First-principles data

Formula, Space group, Case, Method, Remark, Result
Ga2O3 in the amorphous phase, -, "Ga atom (bonded to 4 O; 2.77 Å from the defect) at interstitial H (charge +1; as a hydroxyl; nearest metals Ga at 2.5 Å, Ga at 2.7 Å, Ga at 2.8 Å, Ga at 2.8 Å and Ga at 2.8 Å)", HSE06 on r²SCAN geometries, such values missed their lab check; a learned potential made the glass, ⁷¹Ga quadrupolar coupling constant C_Q 26.3 MHz
amorphous InGaZnO4 of low density (5.53 g/cm³), -, "Zn atom (bonded to 4 O; 3.52 Å from the defect) at an O vacancy holding one H (charge +1; as H on metal; the missing O was bonded to 1 In and 2 Ga; nearest metals Ga at 1.7 Å, In at 2.2 Å, Ga at 2.5 Å, Zn at 3.0 Å and Ga at 3.5 Å)", HSE06 on r²SCAN geometries, such values missed their lab check; a learned potential made the glass, ⁶⁷Zn NQCC (C_Q) -15.6 MHz
h-BN, "P63/mmc, #194", tantalum interstitial, r²SCAN+rVV10 with HSE06 band edges, "a lower state may be missing; spin-orbit coupling matters here, and is left out; less sure for a partly filled d or f shell; an unsure finite-size correction; the host's gap may be too narrow", double donor level (+2/+1) above E_v 2.00 eV; double donor level (+2/+1) below E_c 3.51 eV
"clean germanium-terminated silicon (001) surface, 2×1", -, "neutral Ga atom on Si's site, in-plane supercell area 2.36 nm²", r²SCAN+rVV10, -, mean length of the Ga atom's bonds to the host (in the ninth atomic layer) 2.38 Å
bare W(110) surface, -, "reaction Mo(NtBu)2(NMe2)2 → Mo(NtBu)(NMe2)2* + NtBu* (Mo(NtBu)2(NMe2)2 = bis(tert-butylimido)bis(dimethylamido)molybdenum) at a full inhibitor layer of butanal (bound by butanal → C4H7O* + ½ H2; 4.0 per nm²), in-plane cell area 1.48 nm²", rev-vdW-DF2//r²SCAN+rVV10, "not checked against measurements; from a constrained structure, not a true saddle; its electronic state is in doubt", "ΔE‡ relative to the separated reactants 6.29 eV; activation barrier from the adsorbed state 6.85 eV; transition-state energy difference between the inhibited and uninhibited surfaces (inhibited − uninhibited, each at its best site) 10.75 eV"
N-covered Mo5Si3(110) surface with Si termination (atomic N adlayer), -, slab cell with a surface area of 1.01 nm², r²SCAN+rVV10//rev-vdW-DF2, not checked against measurements; lies above a mixture of thinner and denser layers in rev-vdW-DF2, "average formation energy per adsorbate at a coverage of 4.0 nm⁻², relative to gas-phase N2 -0.86 eV; average formation energy per adsorbate at a coverage of 6.0 nm⁻², relative to gas-phase N2 -0.73 eV; average formation energy per adsorbate at a coverage of 8.0 nm⁻², relative to gas-phase N2 -0.68 eV"
substitutional F at the Al site 2.2 Å below the Al/Ir-terminated IrAl(110) surface, -, -, BEEF-vdW on rescaled rev-vdW-DF2 geometries, "the same calculation in rev-vdW-DF2 missed its lab check on pure metals; metastable, as the impurity lies over 1 eV lower away from the site", "substitution energy of F for Al (F referenced to gas-phase HF minus ½ H2, Al to solid Al) 5.83 eV; E_seg (vs. equivalent site 4.4 Å deep, negative when this site is preferred) 0.16 eV"
"Ce-substituted Hf0.5Zr0.5O2 (monoclinic, P21/c) with a Ce cation fraction of 6.25%", -, "in-plane lattice fixed to the polar phase's (001) plane at +3% biaxial strain, most stable orientation of this phase, one Hf15Zr15Ce2O64 special quasirandom structure", DFT-PBEsol, not checked against measurements, pseudocubic short-axis length 5.115 Å; intermediate pseudocubic lattice constant 5.213 Å; longest pseudocubic lattice parameter 5.418 Å
gas-phase ion-pair formation e⁻ + SnH2Me → SnHMe⁺ (rearranged) + H⁻ + e⁻, -, -, r²SCAN-D4//ωB97X-D3(BJ), not checked against measurements, thermochemical threshold E_th(0 K) 8.65 eV
gaseous GeMe(OH), -, name: hydroxo(methyl)germanium, r²SCAN-D4//ωB97X-D3(BJ), not checked against measurements, ionisation energy (vertical) 8.60 eV; adiabatic ionisation potential (AIP) 8.30 eV; vertical electron affinity 0.26 eV; electron affinity E(optimized neutral) − E(optimized anion) 0.42 eV; VDE of the anion 0.49 eV
a free-standing (110) film of 6 cation layers cut from tetragonal (P42/nmc) Hf0.5Zr0.5O2, -, "indexed on a 3.6 × 3.6 × 5.2 Å cell, Hf and Zr in alternate planes, with 1 HF taken up on each face per 26 Å² cell", r²SCAN on r²SCAN+rVV10 geometries, not checked against measurements; it may have no barrier to the lower form; only metastable, "surface energy (mean of both faces, relative to the crystal and free HF at 0 K) 0.46 J m-2; energy with respect to the bulk monoclinic (P21/c) phase and isolated HF at 0 K 238.5 meV per cation; reaction energy per HF taken up by the bare film (negative if exothermic) -2.396 eV"
amorphous Al2O3 surface bearing 7.2 OH groups per nm², -, "reaction [C6H6N]* + Mo(PhEt)2 → [C6H6N]Mo(PhEt)* + PhEt (Mo(PhEt)2 = bis(ethylbenzene)molybdenum) at a full inhibitor layer of aniline (bound by aniline + OH* → C6H6N* + H2O; 4.5 per nm²), less one molecule per cell,, 1.11 nm² slab cell, gas phase at 10 Pa", transition-state theory on rev-vdW-DF2//r²SCAN+rVV10, "not checked against measurements; from a constrained structure, not a true saddle; one patch of a glass that a learned potential made; the constraint may raise the top; the slab has a lower form; with estimated vibrations", "log10 of the net turnover frequency in s⁻¹ at 150 °C, neglecting competing reactions -40.0; log10 of the net turnover frequency in s⁻¹ at 250 °C, neglecting competing reactions -32.8; log10 of the net turnover frequency in s⁻¹ at 350 °C, neglecting competing reactions -27.9"
In3AlAs4, P-43m, "F on As's site, an ordered alloy, with the pure elements as reservoirs", rev-vdW-DF2 with HSE06 band edges, not checked against measurements, defect formation energy E^f for a mid-gap Fermi level -2.53 eV; most stable charge state with the Fermi level at midgap 0.00 e
the reaction CH2CHCHCH2* → CH2CHCCH2* + H* on Ir(111), -, -, harmonic transition-state theory on RPBE//rev-vdW-DF2, -, "log10 of the rate constant of the forward reaction in s⁻¹ at 200 °C 10.6; log10 of the rate constant of the forward reaction in s⁻¹ at 300 °C 11.1; log10 of the rate constant of the forward reaction in s⁻¹ at 400 °C 11.4; log₁₀(k_−1/s⁻¹), reverse step, per site with θ = 1 for each reacting adsorbate, T = 300 °C 7.4; reactive sticking coefficient at 300 °C (log10) -0.1"
CoSi (cobalt silicide), "P213, #198", cobalt-site manganese, RPBE + defect scattering theory, "not checked against measurements; only the initial slope, as a whole at.% may add far less; it's magnetic in only some functionals", Δρ_0/c in the dilute limit 928 μΩ cm per at.%
reaction GaF2Br(g) → GaF2(g) + Br(g), -, -, PBE0-D3(BJ)//ωB97X-D3(BJ), not checked against measurements, energy required to break the bond at T = 0 K 3.52 eV
wurtzite AlN, "P63mc, #186", "hydrogen–hydrogen complex (H_{i}–H_{i}), charge -1, spin 1/2, about C3v symmetry, nucleus: N with 4 Al at 1.84 to 1.92 Å, 2.14 Å from the atom with the most spin, mean of 3 alike", r²SCAN on HSE06 geometries, this charge is never the stable one, ¹⁴N nuclear quadrupole coupling constant -0.52 MHz; local spin population from Voronoi analysis 0.089 electrons
a-Si3N4 slab terminated by NH2 (4.3 nm⁻²) and NH (4.3 nm⁻²), -, "reaction N-H* + HfCp2Me2 → N-Hf(C5H5)Me2* + CpH (HfCp2Me2 = bis(cyclopentadienyl)dimethylhafnium), in-plane cell area 1.16 nm²", HSE06-D3(BJ)//r²SCAN+rVV10, not checked against measurements; its edge-sharing tetrahedra may be unusually reactive; one patch of a glass that a learned potential made; the slab has a lower form, "energy of the adsorbed products relative to the separated reactants -0.14 eV; reaction energy to the fully separated products, referenced to the separated reactants 0.32 eV; byproduct desorption energy, E_des 0.45 eV"
"wz-ZnO with Hf and compensating vacancies on 4.17% and 4.17% of the cation lattice sites, respectively", -, "zero external stress, random alloy modelled by one Zn44Hf2O48 SQS, no domain walls", DFT (LDA), the same calculation in r2SCAN+rVV10 missed its lab check, "piezoelectric charge constant d33 14.7 pm/V; piezoelectric charge constant d31 -7.0 pm/V; piezoelectric charge constant d15 -14.3 pm/V; effective piezoelectric coefficient d33,f of a clamped film along c 6.33 pm/V"
polar Pca21 HfO2 containing 6.25 La atoms per 100 cation sites and 1.56 compensating vacancies per 100 O sites (dopants successively filling adjacent cation sheets normal to [001]), -, "tetragonal-phase-mediated homogeneous ferroelectric switching, Hf30La2O63 supercell, zero external stress", r²SCAN+rVV10, not checked against measurements; the tetragonal structure is distorted, energy barrier for polarization reversal 74.9 meV per formula unit; total energy change on polarization reversal with the dopant configuration frozen 45.1 meV per formula unit; P_sp (half the switching charge along c) 50.7 μC/cm²
pristine TiN(100), -, "reaction [CO2]H* + RuO4 → [CO2]ORuO2(OH)* at a full inhibitor layer of HCOOH (bound by HCOOH → CHO2* + ½ H2; 5.6 per nm²), in-plane cell area 1.78 nm²", r²SCAN+rVV10, not checked against measurements; its electronic state is in doubt, ΔE‡ relative to the separated reactants -0.52 eV; energy of the adsorbed products relative to the separated reactants -2.47 eV
the reaction CH3N(CH2)CH3* → CH3N(CH)CH3* + H* on Ru(0001), -, -, rev-vdW-DF2, -, "C-H separation at the saddle point for the dissociating bond 1.61 Å; ν‡ (magnitude of the imaginary frequency, fixed slab) 840 cm⁻¹; total net Bader charge of the adsorbed species in the TS geometry -0.28 e; ΔE_ZPE‡ for the forward reaction -0.12 eV"
reaction CuBr2(g) → CuBr(g) + Br(g), -, -, PBE0-D3(BJ)//ωB97X-D3(BJ), not checked against measurements; the double hybrid and the other functionals disagree, energy required to break the bond at T = 0 K 2.32 eV
Al diffusion along the coincidence interface of Cu(111) with β-Si3N4(0001), -, "near-coincidence 9:1 cell, rotated through 0°, Si3N4 layer under -0.3% and -0.3% in-plane strain", DFT-PBEsol, the same calculation in r2SCAN missed its lab check; an idealized interface, migration barrier of the Al_Cu–V_Cu complex in the [-101] direction 1.09 eV; migration barrier of the Al_Cu–V_Cu complex in the [1-21] direction 1.09 eV; migration activation energy E_m of interstitial(cy) Al parallel to [-101] 2.18 eV; migration activation energy E_m of interstitial(cy) Al parallel to [1-21] 2.18 eV